Experiment gives CaPd2P2 (I4/mmm) a = 4.145 Å (ThCr2Si2 type, X-ray powder diffraction). At the DFT-r2SCAN level, CaPd$_{2}$P$_{2}$ [I4/mmm] shows a lattice parameter along the a axis of 4.144 Å and a c of 9.704 Å.

At the ωB97X-D3(BJ) level, the gas-phase reaction Hf(CH3O)3Cp + Si(NH2)4 → Hf(CH3O)3(NH2) + Si(NH2)3(cyclo[CHCHCHCHCH]) (second reactant: a molecular model of an amino group; surface modeled: silicon nitride) shows a first reactant's reacting Hf–C bond length of 2.51 Å, a BO_Mayer(Hf–C) of the reacting bond in reactant 1 of 1.56, a Hirshfeld charge q_Hf in reactant 1 of 0.73 e, a reacting Si-N bond distance in reactant 2 of 1.72 Å, a Mayer bond order of the reacting Si-N bond in the second reactant of 1.18 and a Hirshfeld partial charge on the Si atom of the second reactant of 0.46 e.

At the transition-state theory on r2SCAN-D4//PBE0-D3(BJ) level, the gas-phase reaction AlH2Br → AlH + HBr (remark: not checked against measurements; the saddle lies below the separated products) shows a log10 k∞ (s⁻¹) at 200 °C of -16.4, a log10 k∞ (s⁻¹) at 300 °C of -10.7 and a log10 k∞ (s⁻¹) at 400 °C of -6.8.

According to r2SCAN with a full core hole, an O atom (neighbours Ga at 1.85 Å (which has 4 O), In at 2.08 Å (5 O), In at 2.19 Å (4 O); 3.57 Å from the defect) at an O vacancy (charge 0; the missing O was bonded to 1 In, 1 Ga and 2 Zn; nearest metals Zn at 1.6 Å, In at 1.9 Å, Zn at 2.3 Å, Ga at 2.5 Å and Zn at 3.2 Å) in amorphous In-Ga-Zn oxide (In:Ga:Zn = 1:1:2) (1 eV broadening, energy scale calibrated to ZnO's measured peak) (remark: such values missed their lab check; a learned potential made the glass; it may ionize in a larger cell; includes a lasting rearrangement of the glass) has a X-ray absorption onset E$_{onset}$ at the O K edge (0.25 Mb criterion) of 531.68 eV, a centre of gravity of the oxygen K-edge X-ray absorption spectrum over 528–548 eV of 538.21 eV, an O K-edge XAS peak position (1st of 3 peaks) of 533.9 eV, an energy of the 2nd of 3 peaks in the O K-edge XANES of 537.2 eV and an oxygen K-edge NEXAFS peak position (3rd peak out of 3) of 543.5 eV.

At the LAK on r2SCAN geometries level, GaAs (F-43m) with Si on 3.12% of the Ga sites (6.9×10²⁰ cm⁻³) (periodic array of neutral dopants, at the undoped r2SCAN lattice, no spin-orbit coupling) (remark: not checked against measurements) shows a M$_{rms}$·V$_{cell}$ for dopant scattering of electrons (q = 0.96 Å⁻¹, states 0.42 eV from E$_{c}$) of 77 eV Å³.

At the optB88-vdW//rev-vdW-DF2 level, the H-transfer step from adsorbed N(CH$_{3}$)$_{3}$ to the Mo(110) surface, N(CH$_{3}$)$_{3}$* → CH$_{3}$N(CH$_{2}$)CH$_{3}$* + H* (remark: the same calculation in rev-vdW-DF2 missed its lab check) shows a forward activation barrier from the adsorbed reactant of 0.68 eV and an E$_{TS}$ − E(gas-phase reactant) of -0.56 eV.

According to DFT-PBEsol, cleavage along the (110) plane of Fe [Im-3m] (bulk interplanar distance at the cut d = 1.97 Å) has a rigid decohesion energy at an opening of 1.4 Å of 4.281 J/m², a rigid decohesion energy at an opening of 1.9 Å of 5.069 J/m², a rigid decohesion energy at an opening of 2.6 Å of 5.592 J/m², a rigid decohesion energy at an opening of 3.6 Å of 5.829 J/m² and a rigid separation energy in the large-separation limit of 5.886 J/m².

At the rev-vdW-DF2//r2SCAN+rVV10 level, the reaction O-H* + RuO4 → O-RuO3(OH)* at a full inhibitor layer of trimethoxy(phenyl)silane (bound by SiPh(OMe)3 + H* → SiC8H11O2* + CH4O; 2.1 per nm²) on a-SiO$_{2}$ slab with 4.1 surface OH per nm² (1.45 nm² surface unit cell) (remark: not checked against measurements; one patch of a glass that a learned potential made; the slab has a lower form) shows a transition-state energy referenced to the reactants at infinite separation of 0.99 eV, an activation barrier from the adsorbed state of 1.40 eV, an E$_{TS}$(inhibited) − E$_{TS}$(uninhibited), each at its best site of 0.28 eV and a ΔE$_{r}$ for forming the adsorbed products from the non-interacting reactants of 0.84 eV.

At the r2SCAN with semicore states level, an O atom (bonded to 2 Ga and 2 Zn at 1.86 to 2.49 Å) in amorphous oxide of Ga and Zn in the atomic ratio 2:1 (defect-free, melt-quenched sample 2) (remark: such values missed their lab check; a learned potential made the glass) shows a ¹⁷O C_Q of 5.49 MHz.

According to HSE06 (partly with r2SCAN force constants) + T-matrix and Boltzmann transport, a Zn-for-Si substitution in 4H-SiC (4H structure, h site of the Si sublattice, defect charge -2, 1 × 10^20 defects per cm³, scattering by free carriers omitted, mean over directions) (remark: the same calculation in r2SCAN missed its lab check on dopants that give free carriers; the defect's scattering is probably a little low; from a small supercell, whose images affect the defect strongly) has a lattice thermal conductivity κ$_{L}$ at 300 K including only the force-constant perturbation of the defect of 332 W/(m K).

According to optB88-vdW//rev-vdW-DF2, the reaction Ni(CH2CHCH2)(Cp)* → Ni(Cp)* + CH2CHCH2* on Al/Ni-terminated NiAl(110) (remark: this method puts whole depositions too far uphill) has a reaction energy E$_{rxn}$, non-interacting separate adsorbates of -1.30 eV.

At the DFT-r2SCAN level, tungsten at the coincidence interface joining Ru(0001) to β-Si$_{3}$N$_{4}$(0001) (solute on an Ru site 0.9 Å from the interface, one per 1.58 nm², 25:3 cell match, 30° rotation, Si$_{3}$N$_{4}$ strain 2.6% and 2.6%) (remark: not checked against measurements; an idealized interface, with no sites tried inside the Si3N4) shows a dopant or impurity segregation energy, bulk Ru substitutional site as zero (negative if trapped) of -0.43 eV.

According to harmonic transition-state theory on r2SCAN+rVV10//rev-vdW-DF2, the reaction SiBr2I* → SiBr2* + I* on Si-terminated tetragonal MoSi2(112) (remark: the same calculation in rev-vdW-DF2 missed its lab check on barriers; the saddle is mainly another motion than the bond's breaking) has a log10(k$_{1}$/s⁻¹), forward step, T = 200 °C of 11.0, a log10(k$_{1}$/s⁻¹), forward step, T = 300 °C of 11.2, a log10(k$_{1}$/s⁻¹), forward step, T = 400 °C of 11.3 and a lg(k$_{rev}$/s⁻¹) at 300 °C, site-normalised, unit coverages of 6.9.

According to r2SCAN-D4//rev-vdW-DF2, the sublimation PbBr2(s) → PbBr2(g) (chain structure, space group Pnma, 4 formula units per primitive cell) (remark: the same calculation in rev-vdW-DF2 missed its lab check on differences between like compounds) has an electronic energy change on sublimation (no vibrational terms) of 175.0 kJ/mol, an enthalpy of sublimation at 298 K of 170.1 kJ/mol and a D4 dispersion correction to the static sublimation energy of 30.0 kJ/mol.

According to LAK on r2SCAN geometries, a Ga atom (bonded to 4 O; 3.28 Å from the defect) at interstitial H (charge +1; as a hydroxyl; nearest metals Zn at 2.3 Å, Ga at 2.4 Å, In at 2.5 Å, In at 2.8 Å and Zn at 3.0 Å) in InGaZnO$_{4}$ (amorphous, quench rate = 3 K/ps) (remark: such values missed their lab check; a learned potential made the glass; includes a lasting rearrangement of the glass) has a quadrupole interaction constant C_Q of the ⁷¹Ga nucleus of -13.9 MHz.

According to ωB97X-D3(BJ), gaseous Ir(C2H4)Cp has a permanent dipole moment of 1.53 D.

According to DFT-r2SCAN, Ti impurity at the Sigma 11 (113) symmetric tilt boundary about [1-10] in fcc Cu (1 solute atom per 0.85 nm²) (remark: this method missed its lab check) has an E$_{seg}$,min (from a bulk Cu substitutional site, negative if bound) of -0.17 eV.

According to scalar-relativistic ωB97M-V, a neutral Be atom interacting with a neutral As atom in vacuum (ΔE = E$_{pair}$ − ΣE_atom, lowest electronic state identified) (remark: not checked against measurements) has a pair potential V(r) at r = 0.35 Å of 774.4 eV, a pair potential V(r) at r = 0.4 Å of 566.8 eV, a pair potential V(r) at r = 0.45 Å of 418.9 eV, a pair potential V(r) at r = 0.5 Å of 310.3 eV, a pair potential V(r) at r = 0.6 Å of 174.7 eV and a pair potential V(r) at r = 0.7 Å of 103.8 eV.

At the HSE06-D3(BJ)//r2SCAN+rVV10 level, the reaction GeH3* → GeH2* + H* (decomposition of an adsorbed fragment; the group's H moves to a surface Si atom that is bonded to its site, and its Ge atom bonds to a surface Si atom that is bonded to its site) at neighbouring atoms of two dimers in one row (Si-GeH3 and Si-H) on otherwise clean Si(001)-2×1 (2.36 nm² cell) (remark: not checked against measurements) shows a reaction energy to the product at the most stable site found of -0.96 eV.

At the RPBE on rescaled rev-vdW-DF2 geometries level, substitutional As on one Si site 6.1 Å below the Si-terminated CoSi$_{2}$(111) surface (remark: the same calculation in rev-vdW-DF2 missed its lab check on pure metals; the thin clean slab is slightly more stable with its upper planes slid) shows a substitution energy of As for Si (As referenced to gas-phase AsH$_{3}$ minus 3/2 H$_{2}$, Si to solid Si) of 0.44 eV.

According to harmonic free energies on r2SCAN+rVV10//rev-vdW-DF2, an adsorbed layer of atomic iodine on NiSi(010) (Ni/Si-terminated, cell axes b < a < c) (1.16 nm² surface supercell) (remark: not checked against measurements; rough, and ignores reactions) has an equilibrium coverage at 300 °C and 10 Pa I2 of 6.1 per nm² and an equilibrium coverage at 400 °C and 10 Pa I2 of 6.1 per nm².

According to DFT-r2SCAN, an O atom (bonded to 2 W at 2.08 to 2.29 Å and 2 Hf at 2.08 to 2.32 Å; 1.7 Å into the monoclinic HfO2(010) from the electrode's outer plane) in a stack of monoclinic HfO2(010) between W(110) electrodes (remark: one small model of the interface) has a Bader atomic charge Q$_{B}$(O) in the electronic ground state of -1.33 e and a number of electrons gained by the core-ionized atom in bands within ~1 eV of E$_{F}$ of -0.04.

At the r2SCAN+rVV10 level, a surface Ru atom (bonded to 9 Ru, and to Cl of the adsorbate; level with the adsorbate-free surface's top heavy atom; one of 4 alike) beside intact adsorbed TaCl5 on pristine ruthenium (0001) substrate (surface coverage 0.99 nm⁻²) shows a smallest bond length d(Ru–Ru) of 2.57 Å, a Ru-Ru bond length (max) of 2.74 Å and a Ru–Cl(ads) bond length of 2.58 Å.

According to DFT-r2SCAN, a Ru-vacancy complex (v$_{Ag}$–Ru$_{Ag}$) in fcc Ag (at the lowest point of the migration energy curve) (remark: a rival form or path lies close; the same calculation in PBEsol missed its lab check) has a defect relaxation volume of -8.0 Å³.